r2SCAN+rVV10 run on N-covered NiAl(110) at a coverage of 13.0 N atoms/nm², starting from the clean surface, cell area 0.92 nm² (remark: a rebuilt layer, which a real surface needn't reach; from a provisional projection; its electronic state is in doubt; r2SCAN+rVV10's magnetism here may be an artefact) finished: mean ICOHP of the intact Al–Ni back bonds before modification, for surface Al bonded to 1 N of the added atoms = -1.31 eV, avg. ICOHP (Al–Ni back bonds, intact), after modification, surface Al bound to 1 added N = -1.30 eV